Simulation summary

PET-OMat-S (machine-learned potential) run on PdTiHfZrSi₄ in #6, 2 + 2 superlattice finished: heat of formation = -0.63 eV per atom